Calculated properties

Au<sub>2</sub>Ba<sub>5</sub>Bi (Fmmm), Rb<sub>Ba</sub> defect (14-fold site), 1 of 20 replaced; vdW-DF3-opt2 (remark: doubtful: it includes the strain energy of another functional's geometry); ΔE<sub>sub</sub>: 0.5 eV
Ta3Al2C (P4132), O substituting for C, 1 in 4; SCAN (remark: doubtful: it includes the strain energy of another functional's geometry); ΔE<sub>sub</sub>: -2.2 eV
Ca<sub>2</sub>HgSn (Fm-3m), Ag<sub>Hg</sub> defect, 1 of 8 replaced; GGA-PBEsol; ΔE<sub>sub</sub>: 0.4 eV
Hf3Si2 (P4/mbm), Ga substituting for Si, 1 in 12; r²SCAN; ΔE<sub>sub</sub>: 0.7 eV
AgCd2GaS2Se2 (Pm), Al substituting for Ga, 1 in 4; DFT-LDA (remark: doubtful: it includes the strain energy of another functional's geometry); ΔE<sub>sub</sub>: -0.8 eV
Zr5Ge3 (P63/mcm), Sr substituting for Zr (8-fold site), 1 in 20; GGA-PBEsol; ΔE<sub>sub</sub>: 2.9 eV
Cd<sub>4</sub>Mg<sub>2</sub>SeTe<sub>5</sub> (Pmm2), Au<sub>Mg</sub> defect (site 2 of 2), 1 of 4 replaced; AM05 (remark: doubtful: it includes the strain energy of another functional's geometry); ΔE<sub>sub</sub>: 2.3 eV
Cd<sub>2</sub>Hg<sub>3</sub>Te<sub>8</sub>Zn<sub>3</sub> (P-4), Ga<sub>Zn</sub> defect (site 2 of 2), 1 of 6 replaced; PET-OMAD-S (machine-learned potential); ΔE<sub>sub</sub>: 0.3 eV
Bi<sub>2</sub>Mg<sub>2</sub>Sr (P-1), Ca<sub>Sr</sub> defect, 1 of 5 replaced; r2SCAN+SOC (remark: doubtful: it includes the strain energy of another functional's geometry); ΔE<sub>sub</sub>: 0.5 eV
Ni3V2O8 (Cmce), Ga substituting for V, 1 in 4; optPBE-vdW (remark: doubtful: it includes the strain energy of another functional's geometry); ΔE<sub>sub</sub>: 4.0 eV
FeZr<sub>3</sub> (Cmcm), Ru<sub>Fe</sub> defect, 1 of 6 replaced; r²SCAN; ΔE<sub>sub</sub>: -1.2 eV
alpha-CW, In<sub>W</sub> defect, 1 of 18 replaced; HSE; ΔE<sub>sub</sub>: 6.3 eV
OsSi2 (Cmce), Mn substituting for Os (site 2 of 2), 1 in 8; rVV10 (remark: doubtful: it includes the strain energy of another functional's geometry); ΔE<sub>sub</sub>: 0.4 eV
Ba<sub>2</sub>LaO<sub>6</sub>Ta (R-3), Zr<sub>Ba</sub> defect, 1 of 8 replaced; MACE-MPA-0 (machine-learned potential); ΔE<sub>sub</sub>: 2.0 eV
Ga<sub>2</sub>NiRhSr (I-4m2), Co<sub>Rh</sub> defect, 1 of 5 replaced; r²SCAN; ΔE<sub>sub</sub>: 1.5 eV
Br<sub>6</sub>Cs<sub>2</sub>IrLi (P-3m1), Te<sub>Br</sub> defect, 1 of 18 replaced; DFT-LDA (remark: doubtful: it includes the strain energy of another functional's geometry); ΔE<sub>sub</sub>: 2.5 eV
Al4Zr2C5 (R-3m), Bi substituting for Al (site 1 of 2), 1 in 12; GGA-PBEsol; ΔE<sub>sub</sub>: 3.6 eV
Ge<sub>3</sub>InPd<sub>4</sub>Y<sub>2</sub> (C222), Ta<sub>Y</sub> defect, 1 of 6 replaced; r2SCAN+D3(BJ)-ATM; ΔE<sub>sub</sub>: 3.3 eV
AlAs<sub>6</sub>Ga<sub>3</sub>In<sub>2</sub> (Pmm2), Sn<sub>As</sub> defect (site 4 of 4), 1 of 12 replaced; WC (remark: doubtful: it includes the strain energy of another functional's geometry); ΔE<sub>sub</sub>: 1.3 eV
wurtzite InN (P6<sub>3</sub>mc), P<sub>In</sub> defect, 1 of 24 replaced; rMS-RPBEl (remark: doubtful: it includes the strain energy of another functional's geometry); ΔE<sub>sub</sub>: -0.4 eV
D03 Fe<sub>3</sub>Ga (Fm-3m), Mn<sub>Ga</sub> defect, 1 of 8 replaced; r²SCAN; ΔE<sub>sub</sub>: 0.1 eV
L12 Co<sub>3</sub>V, Cr<sub>V</sub> defect, 1 of 8 replaced; GGA-PBEsol; ΔE<sub>sub</sub>: 0.8 eV
Pt<sub>3</sub>Rh (P4/mmm), Cu<sub>Pt</sub> defect (site 1 of 2), (001)-oriented, in-plane biaxial strain of +2.4%, 1 of 24 sites doped; GGA-PBEsol; ΔE<sub>sub</sub>: -0.1 eV
Ga<sub>4</sub>In<sub>2</sub>P<sub>5</sub>Sb (Cm), Pb<sub>Ga</sub> defect (site 4 of 4), 1 of 12 replaced; PET-OMat-S+D3(BJ) (machine-learned potential); ΔE<sub>sub</sub>: 1.7 eV
CdC<sub>4</sub>N<sub>2</sub>H<sub>4</sub>Cl<sub>2</sub> (C2/m), Te<sub>Cl</sub> defect, 1 of 4 replaced; PBEsol+D3 (remark: doubtful: it includes the strain energy of another functional's geometry); ΔE<sub>sub</sub>: 3.4 eV
Y5Ir3 (P63/mcm), Lu substituting for Y (14-fold site), 1 in 20; r2SCAN+SOC (remark: doubtful: it includes the strain energy of another functional's geometry); ΔE<sub>sub</sub>: -0.2 eV
Ga<sub>2</sub>GeO<sub>5</sub> (Pnnm), Se<sub>O</sub> defect (site 2 of 4), 1 of 20 replaced; MACE-MPA-0+D3(BJ) (machine-learned potential); ΔE<sub>sub</sub>: 3.8 eV
rock-salt MgSe, Ca<sub>Mg</sub> defect, 1 of 27 replaced; r²SCAN; ΔE<sub>sub</sub>: -1.5 eV
ordered Ba<sub>0.5</sub>Sr<sub>1.5</sub>Zn (P4mm), La<sub>Sr</sub> defect (13-fold site), 1 of 12 replaced; r2SCAN+SOC (remark: doubtful); ΔE<sub>sub</sub>: 0.0 eV
orthorhombic Cu<sub>2</sub>GeS<sub>4</sub>Zn, I<sub>S</sub> defect (site 1 of 3), 1 of 16 replaced; r²SCAN; ΔE<sub>sub</sub>: 1.9 eV
Br<sub>4</sub>Cu<sub>2</sub>KLi (I222), Zn<sub>Li</sub> defect, 1 of 4 replaced; r2SCAN+D3(BJ)-ATM; ΔE<sub>sub</sub>: 3.9 eV
AsBiSr (C2/c), Ba<sub>Sr</sub> defect, 1 of 10 replaced; HSE; ΔE<sub>sub</sub>: -0.2 eV